Task: estimate the GGA-PBEsol result for ScTi2AsO6 (R3).
Answer: density of states within about 0.2 eV of the Fermi level 0.394 states/eV per atom, spin polarisation near the Fermi level 75.41 % and largest spin moment on one atom 0.933 μB

Task: estimate the GGA-PBEsol result for Ge2CdBi2 (#139).
Answer: density of states within about 0.2 eV of the Fermi level 0.440 states/eV per atom